DFT results

Interstitial Br in Co (Fm-3m) (ferromagnetic, most stable site, Br next to 6 Co, host Co displaced off the lattice sites) was studied in RPBE (remark: rough, from a coarse k-mesh), where its relaxation volume equals 25.6 Å³.
An In atom (neighbours O at 2.10, 2.10, 2.22, 2.34 and 2.43 Å; H at 1.82 Å; nearest metal In at 3.23 Å; 1.82 Å from the defect) at interstitial H (charge -1; as H on metal; nearest metals In at 1.8 Å, In at 1.9 Å, Ga at 2.8 Å, In at 3.1 Å and In at 3.4 Å) in amorphous oxide of In and Ga in the atomic ratio 3:1 was studied in LAK on r2SCAN geometries (remark: such values missed their lab check, which had only other elements; a learned potential made the glass; usually not the lowest form at this charge), where its quadrupole coupling C_Q of ¹¹⁵In equals -281 MHz and its field-gradient asymmetry η equals 0.81.
Within r²SCAN, a Zn atom (bonded to 4 O; 3.68 Å from the defect) at an O vacancy holding one H (charge -1; as H on metal; the missing O was bonded to 1 Ga and 3 Zn; nearest metals Zn at 1.5 Å, Ga at 1.7 Å, Zn at 2.0 Å, Zn at 2.3 Å and Ga at 3.5 Å) in a-InGaZnO (In:Ga:Zn = 1:3:6) (remark: not checked against measurements; a learned potential made the glass; metals trap two of the electrons, and in HSE06 such forms are almost never as stable as charge +1; without the cell's charged background, about 0.2 eV higher per unit of positive charge; with the core hole its sign may differ) is found to have an initial-state Zn 1s binding-energy shift (relative to its element's mean in the defect-free film) of -0.09 eV and an initial-state Zn 1s binding-energy shift (relative to the same atom without the defect) of -0.10 eV.
Within optB88-vdW//rev-vdW-DF2, HCHO* dissociation to CH2* and O* on the Rh(111) surface with 1.9 preadsorbed EtCp ligands per nm² (surface cell area 1.57 nm²) (remark: not checked against measurements) is found to have a reaction energy (each species adsorbed separately) of -0.08 eV.
Within r2SCAN+rVV10, V_O near the SiO2/relaxed Si0.25Ge0.75(001) interface (0.1 Å into the Si0.25Ge0.75 from interface 1, total charge 0, reaction: Si-Si + HF → Si-F + H-Si) (remark: one path at one site in one model; an end point may not be fully relaxed; the path dips below its end; not checked against measurements) is found to have an energy of the final state relative to the neutral site alone and HF in the gas of -0.33 eV.
Mn on the Al site in Ru2Al3 (I4/mmm, No. 139) (most favorable crystallographically distinct site, rich conditions limited only by the pure elements or spontaneous vacancies, no other intermetallics or compounds included) was studied in optB86b-vdW on r2SCAN geometries (remark: not checked against measurements), where its solution energy (Ru-rich, Mn from bulk Mn) equals 0.11 eV and its solution energy (Al-rich, Mn from bulk Mn) equals 1.22 eV.
The F–Al complex (F(O)–Al(Hf)) in ferroelectric orthorhombic HfO2 (charge +1, spin 1/2, on the O site with 3 Hf at a mean 2.10 Å, about C1 symmetry, nucleus: Hf with 7 O at 2.01 to 2.30 Å, 2.3 Å from the atom with the most spin) was studied in DD-PBE0 on HSE06 geometries (remark: a lower, rearranged state exists; the electron may be partly the host's own; the isotropic part lacks core polarization), where its isotropic ¹⁷⁷Hf hyperfine coupling a equals -8.58 MHz and its axial ¹⁷⁷Hf hyperfine coupling b (A∥ = a + 2b) equals -0.21 MHz.
An O atom (bonded to 3 In and 1 Zn; 2.93 Å from the defect) at interstitial H (charge -1; as H on metal; nearest metals Zn at 1.6 Å, In at 1.9 Å, Zn at 2.2 Å, In at 3.2 Å and In at 3.2 Å) in amorphous oxide of In and Zn in the atomic ratio 1:1 was studied in HSE06 on r2SCAN geometries (remark: such values missed their lab check; a learned potential made the glass; usually not the lowest form at this charge), where its quadrupole coupling C_Q of ¹⁷O equals 2.48 MHz.
An O atom (neighbours Ga at 1.86 Å (which has 3 O), In at 2.06 Å (5 O), In at 2.11 Å (5 O); 2.39 Å from the defect) at an O vacancy (charge 0; the missing O was bonded to 2 In and 1 Ga; nearest metals Ga at 1.6 Å, In at 1.9 Å, In at 2.6 Å, Ga at 3.1 Å and In at 3.6 Å) in amorphous In-Ga oxide (In:Ga = 2:1) (1 eV broadening, energy scale calibrated to ZnO's measured peak) was studied in LAK with a full core hole on r2SCAN geometries (remark: such values missed their lab check; a learned potential made the glass), where its onset of the O K-edge absorption (where the cross-section reaches 0.25 Mb) equals 531.28 eV, its centroid of the O K-edge absorption (over 528 to 548 eV) equals 538.52 eV, its peak energy of the O K-edge absorption (1st of 3 peaks) equals 532.5 eV, its peak energy of the O K-edge absorption (2nd of 3 peaks) equals 538.1 eV and its peak energy of the O K-edge absorption (3rd of 3 peaks) equals 543.4 eV.
amorphous TiSi with one Ti atom replaced by Al (mean value over the sites sampled) was studied in PBEsol on r2SCAN geometries (remark: not checked against measurements; a learned potential made the glass; sites were chosen for an easy hop of the host's atom), where its binding energy to a neighbouring Ti vacancy (positive if they attract) equals -0.26 eV.
Within finite-field PBEsol, those unreacted O-H bonds that were held in place (2 per cell) around the step Ta-O-H* + HfCl4 → Ta-O-HfCl3* + HCl (earlier: TaCl5 binds at O-H and loses Cl as HCl, then H2O replaces the grafted group's Cl with OH, releasing HCl (four times)) on α-cristobalite SiO2(101) surface with 4.9 single silanol groups per nm² (cell area 1.6 nm²) (remark: not checked against measurements; the product may have lower forms; each bond is taken as a local mode) is found to have a summed infrared intensity of their stretches (after the step, field normal to the surface) of 6 km/mol.
the Cu(111)/wz-ZnO(0001)/Cu(111) heterostructure under short-circuit conditions (single-domain film of 8 cation layers, abrupt interfaces, fcc-Cu coherently strained to the film) was studied in HSE06 band edges on the r2SCAN+rVV10 line-up (remark: this method missed its lab check; sensitive to the k-mesh; a band edge is near the Fermi level in r2SCAN+rVV10, so carriers may spill into the film), where its electron barrier (interface that the polarization points away from) equals 0.05 eV, its electron barrier (interface that the polarization points toward) equals 0.60 eV, its hole barrier (interface that the polarization points away from) equals 2.50 eV and its hole barrier (interface that the polarization points toward) equals 1.95 eV.